First-principles data

Experimentally, OsB2 (Pmmn) has a Young's modulus of 410 GPa. orthorhombic osmium diboride was studied in r2SCAN+rVV10, where its shear modulus μ equals 182 GPa and its Young's modulus equals 461 GPa.

Within r²SCAN, SrCrN2 (P21/c) is found to have a degree of elongation of the equilibrium particle shape of 1.05, a flatness of the equilibrium crystal shape of 1.5, a dominant facet family's share of the equilibrium crystal shape (ECS) area of 34 %, an average surface energy γ$_{avg}$ of the Wulff particle of 0.90 J m⁻², a formation energy E$_{f}$ of 5 nm NPs of -0.841 eV/atom and a sphericity of the equilibrium crystal shape of 0.89.

Within r²SCAN, K2ZnS2 (Ibam, #72) is found to have a hole self-trapping energy of 0.28 eV and a separation between the STH level and the top of the valence band of 1.05 eV.

LiGeBO$_{4}$ (I$\bar{4}$) was studied in r²SCAN, where its computed energy gap equals 5.51 eV.

Within r²SCAN, Sr3PbGa8S16 (Fddd) is found to have a net spin moment of 0.00 Bohr magnetons per atom.

Within r²SCAN, ordered CdSn$_{0.5}$Si$_{0.5}$P$_{2}$ (I$\bar{4}$) is found to have a computed energy gap of 1.58 eV.

ThRu4Ge2 (P42/mnm) was studied in r²SCAN, where its mass per unit volume equals 11.20 g/cm³, its decomposition energy (negative if stable) equals 88 meV/atom, its crystal binding energy relative to isolated atoms equals 6.00 eV/atom and its density of states at the Fermi energy equals 0.88 per eV per atom.

Within LDA, HgPt$_{4}$La (F$\bar{4}$3m) is found to have a V/N of 18.0 Å^3/atom.

Within r²SCAN, RhLa$_{2}$ (Pnnm) is found to have a mass per unit volume of 6.38 g/cm³, a decomposition energy (negative if stable) of 31 meV/atom, a crystal binding energy relative to isolated atoms of 5.02 eV/atom and a density of states at the Fermi energy of 0.89 per eV per atom.

Within r²SCAN, CuPd$_{3}$ (I4/mmm) (remark: the magnetic order is undecided) is found to have a net spin moment of 0.14 Bohr magnetons per atom.

Al$_{4}$Co$_{2}$LaCa (P2$_{1}$/m) was studied in PBEsol, where its shear modulus μ equals 44 GPa and its Young's modulus equals 110 GPa.

TaAuAg$_{2}$Te$_{4}$ (P$\bar{4}$2m) was studied in r2SCAN+rVV10, where its V/N equals 31.3 Å^3/atom.